DFT results

We ran r²SCAN+rVV10 on Ag5Te3 in I4/mcm and found that its average volume per atom is 24 Å^3/atom.